{"formula": "triclinic MoZr₂O₆", "sg": "P1̄", "case": "(011̄) surface plane, top layer O, then O and Zr₂MoO₂", "xc": "r2SCAN+U", "outer atoms move out from slab middle (O) [Å]": 0.13}
{"formula": "triclinic Cs₂PSe₅", "sg": "P1̄", "case": "(100) surface plane, top layer Se, then Cs", "xc": "r2SCAN+rVV10", "outer atoms move out from slab middle (Se) [Å]": -0.12}
{"formula": "Al2S3", "sg": "R-3c", "case": "(10-11) surface, ending in S over Al, S and Al", "xc": "DFT-r2SCAN", "outer atoms move out from slab middle (S) [Å]": 0.23}
{"formula": "tetragonal AlCd₂AgSe₄", "sg": "I4̄2m", "case": "(001) surface plane, top layer a half-occupied layer of Cd, then 2 Se", "xc": "r2SCAN+rVV10", "outer atoms move out from slab middle (Cd) [Å]": -1.42}
{"formula": "rock-salt scandium antimonide", "case": "(100) surface plane, top layer ScSb, then ScSb", "xc": "r2SCAN+rVV10", "outer atoms move out from slab middle (Sc) [Å]": -0.12, "outer atoms move out from slab middle (Sb) [Å]": 0.12}
{"formula": "monoclinic Ga₄Ba₃Si₂", "sg": "C2/m", "case": "(001) surface plane, top layer Ga, then Ba and Si", "xc": "DFT-r2SCAN", "outer atoms move out from slab middle (Ga) [Å]": -0.21}
{"formula": "orthorhombic Ga₂Rh₅As", "sg": "Pbam", "case": "(100) surface plane, top layer Rh, then Rh and Ga", "xc": "DFT-r2SCAN", "outer atoms move out from slab middle (Rh) [Å]": -0.26}
{"formula": "triclinic LiMo₃O₁₆P₃", "sg": "P1̄", "case": "(001) surface plane, top layer O, then O", "xc": "r2SCAN+U", "outer atoms move out from slab middle (O) [Å]": 0.11}
{"formula": "hexagonal Li₈SiO₆ (octalithium silicate)", "sg": "P6₃cm", "case": "(213̄0) surface plane, top layer LiO (out of Li₂O), then LiO (out of Li₂O), Li (out of Li₂O), Li₃O₃, Li (out of Li₂O) and Li", "xc": "DFT-r2SCAN", "outer atoms move out from slab middle (Li) [Å]": -0.06, "outer atoms move out from slab middle (O) [Å]": -0.18}
{"formula": "orthorhombic Al₂NiGd", "sg": "Cmcm", "case": "(100) surface plane, top layer Al2NiGd, then Al2NiGd", "xc": "DFT-r2SCAN", "outer atoms move out from slab middle (Al) [Å]": -0.02, "outer atoms move out from slab middle (Ni) [Å]": -0.10, "outer atoms move out from slab middle (Gd) [Å]": -0.03}
{"formula": "YZrAs2", "sg": "R-3m", "case": "(10-11) surface, ending in half a plane of Y over As", "xc": "DFT-r2SCAN", "outer atoms move out from slab middle (Y) [Å]": -0.21}
{"formula": "tetragonal Mn₃Sr₂Sb₂O₂", "sg": "I4/mmm", "case": "(114) surface plane, top layer a half-occupied layer of Mn, then SrSb", "xc": "DFT-r2SCAN", "outer atoms move out from slab middle (Mn) [Å]": -0.36}
{"formula": "CoNiSi", "sg": "Pnma", "case": "(001) surface, ending in Ni over Si", "xc": "DFT-r2SCAN", "outer atoms move out from slab middle (Ni) [Å]": -0.12}
{"formula": "rhombohedral BiLuO₂", "sg": "R3̄m", "case": "(011̄2) surface plane, top layer O, then LuBi", "xc": "DFT-r2SCAN", "outer atoms move out from slab middle (O) [Å]": -0.21}
{"formula": "SrNi2B2", "sg": "Cmcm", "case": "(110) surface, ending in SrNi2 over 2 B", "xc": "DFT-r2SCAN", "outer atoms move out from slab middle (Sr) [Å]": 0.41, "outer atoms move out from slab middle (Ni) [Å]": -0.13}
{"formula": "tetragonal MoTi₄C₄", "sg": "I4/m", "case": "(110) surface plane, top layer a half-occupied layer of Mo, then TiC", "xc": "DFT-r2SCAN", "outer atoms move out from slab middle (Mo) [Å]": -0.23}